First-principles data

| Crystal | Space group | Method | Result | experiment |
|---|---|---|---|---|
| Hf₃SiO₈ | C2, No. 5 | r²SCAN | mass density 9.05 g/cm^3; cohesive energy 7.44 eV atom⁻¹ | - |
| TiBe | Pm-3m | PBEsol | shear elastic modulus 80 GPa; E-modulus 199 GPa | - |
| cubic Laves phase LaAl2 | Fd-3m | r²SCAN | heat of formation -0.54 eV atom⁻¹ | formation enthalpy = -150.7 kJ/mol |
| ZnAl₂GeN₄ | I-42m, No. 121 | HSE06 | computed E_gap 4.23 eV | - |
| Al₂SiTe | I-42d, No. 122 | derived from r2SCAN and from AFQMC on cohesion (with the RPA's size correction) | AFQMC cohesive energy density 0.1435 eV/Å³ | - |
| (11-20) V₃MoO₆ surface | R3, No. 146 | r²SCAN | surface energy σ 1.60 J/m2 | - |
| PaNiP | P6₃/mmc, No. 194 | r²SCAN | heat of formation -1.17 eV atom⁻¹ | - |
| AgZn₂InSe₄ | I-42m, No. 121 | derived from AFQMC on cohesion (with the RPA's size correction) | correlation part of the cohesive energy 1.29 eV atom⁻¹ | - |